MgCoCl4 (space group P2/m) / r2SCAN+U+rVV10 / ΔEf: -1.60 eV per atom
Cu4BaSeS2 (space group No. 123) / DFT (r2SCAN) / ΔEf: -0.71 eV per atom
Sc2Mn2C3 (scandium manganese carbide) (space group No. 12) / DFT (r2SCAN) / ΔEf: -0.40 eV per atom
Y-Pd-Al compound Y3PdAl5 (space group No. 189) / DFT (r2SCAN) / ΔEf: -0.71 eV per atom
La-Sc-Zn compound LaSc2Zn (space group No. 123) / DFT (r2SCAN) / ΔEf: -0.15 eV per atom
MnPt3Zn (space group C2/c) / DFT (r2SCAN) / ΔEf: -0.54 eV per atom
Rh3Pd2B2 (rhodium palladium boride) (space group No. 12) / DFT (r2SCAN) / ΔEf: -0.24 eV per atom
Zr3BSe2 (space group No. 70) / DFT (r2SCAN) / ΔEf: -1.30 eV per atom
Pd-Pt-Zn compound Pd2PtZn8 (space group No. 12) / DFT (r2SCAN) / ΔEf: -0.36 eV per atom
Co-Ni-Ir compound Co4Ni7Ir (space group No. 2) / DFT (r2SCAN) / ΔEf: 0.00 eV per atom
La-Cu-Zn compound La2Cu7Zn3 (space group No. 10) / DFT (r2SCAN) / ΔEf: -0.22 eV per atom
Ru-Rh-Pt compound Ru2Rh4Pt3 (space group No. 12) / DFT (r2SCAN) / ΔEf: -0.03 eV per atom
Hf2CTe (space group No. 160) / DFT (r2SCAN) / ΔEf: -0.92 eV per atom
Ca2LaSnN (calcium lanthanum tin nitride) (space group No. 123) / DFT (r2SCAN) / ΔEf: -1.16 eV per atom
Sc-Ag-Ga compound Sc3Ag2Ga3 (space group No. 63) / DFT (r2SCAN) / ΔEf: -0.49 eV per atom
ScPd4Ag (space group C2/m) / DFT (r2SCAN) / ΔEf: -0.53 eV per atom
CuP3O9 (space group No. 19) / DFT (r2SCAN) / ΔEf: -1.91 eV per atom
Nb4SiC2S (space group P-6m2) / DFT (r2SCAN) / ΔEf: -0.76 eV per atom
Pt-Cu-Au compound Pt2CuAu6 (space group No. 12) / DFT (r2SCAN) / ΔEf: 0.01 eV per atom
Na3Np3ZrS8 (sodium neptunium zirconium sulfide) (space group No. 166) / DFT (r2SCAN) / ΔEf: -1.92 eV per atom
Y-Pd-Ag-Ga compound Y2Pd3AgGa4 (space group No. 115) / DFT (r2SCAN) / ΔEf: -0.72 eV per atom
Ti4Rh7Si6 (titanium rhodium silicide) (space group No. 229) / DFT (r2SCAN) / ΔEf: -0.93 eV per atom
Mg-Rh-Pt compound Mg6Rh2Pt (space group No. 164) / DFT (r2SCAN) / ΔEf: -0.48 eV per atom
Ti4GaN2S (space group No. 187) / DFT (r2SCAN) / ΔEf: -1.52 eV per atom
AuPaI6 (gold protactinium iodide) (space group No. 2) / r2SCAN+rVV10 / ΔEf: -0.77 eV per atom
C4H5N5O2 (space group No. 14) / r2SCAN+rVV10 / ΔEf: -0.25 eV per atom
Ba8Sb5S (space group No. 82) / r2SCAN+rVV10 / ΔEf: -1.44 eV per atom
YFe2CmO6 (space group Pmc21) / r2SCAN+U / ΔEf: -2.79 eV per atom
Ba2Zn2(PO4)2(TeO3) (space group P21/c) / DFT (r2SCAN) / ΔEf: -2.42 eV per atom
Mg-Ni-Au compound Mg3NiAu4 (space group No. 123) / DFT (r2SCAN) / ΔEf: -0.42 eV per atom
C4H12AlF5N10 (space group No. 43) / r2SCAN+rVV10 / ΔEf: -0.86 eV per atom
BaCaAs (barium calcium arsenide) (space group No. 139) / r2SCAN+rVV10 / ΔEf: -1.18 eV per atom